## La3Nb2Ge2 in P2/m
r2SCAN results
remark: the magnetic order is undecided
magnetic moment: 0.08 μB per atom

## BaFe4O7 in P63/m
r2SCAN results
magnetic moment: 0.00 μB per atom